Calculated properties

crystal, symmetry, system, method, volume [Å³ per atom]
Li2MgSnGe2, R3m, +0.8% biaxial strain in the (0001) plane, PET-MAD-S 1.6 (machine-learned potential), 21.3
AlGa₂ScO₆, R3, -, MACE-MPA-0 (machine-learned potential), 10.1
InBAlAs3, Imm2, -, GGA-PBE, 22.0
TiMoN, C2/c, -, GGA-PBEsol, 11.8